DFT results

## BiIn2YTe6 in Cm
r²SCAN+D3(BJ) results
CBM effective mass: 0.30 m_e

## C5H4N2O2 in P21/m, #11, 3 GPa
LDA results
remark: doubtful
CBM effective mass: 3.03 m_e

## Hf2SrBaO6 in P4/mmm, #123
r2SCAN results
CBM effective mass: 0.48 m_e

## BeMg7S6Se2 in P3m1
HLE16 results
CBM effective mass: 0.46 m_e

## C5H6IN3O2 in P212121, #19, 2 GPa
rVV10 results
CBM effective mass: 3.41 m_e

## Al2Ga2ZnMgO8 in Imm2, #44, -1.5% biaxial strain parallel to (001), zero out-of-plane strain
PBEsol results
CBM effective mass: 0.31 m_e

## p-chloranil (C6Cl4O2), +1.5% biaxial strain parallel to (001), zero out-of-plane strain
r²SCAN+rVV10 results
remark: doubtful
CBM effective mass: 3.84 m_e

## VRb3SeTe3 in R3m, #160
r2SCAN results
CBM effective mass: 1.24 m_e

## Hf3S5Te in P31m, #157
SG4 results
CBM effective mass: 0.55 m_e

## BaF2 in P63/mmc
PBEsol results
CBM effective mass: 0.59 m_e

## C4H12F4O2Te2Pb2 in P-1, #2, 4.5 GPa
r²SCAN+rVV10+SOC results
CBM effective mass: 0.77 m_e

## Sn2CdBaO6 in R32, #155
r2SCAN results
CBM effective mass: 0.21 m_e